Au3PtMg4Sb4 [P-43m, #215] by DFT-LDA (remark: doubtful) => density of states within about 0.4 eV of the Fermi level 0.172 states/eV per atom
TiIrPt [P63/mmc] by DFT (PBEsol) => energy of formation -0.77 eV per atom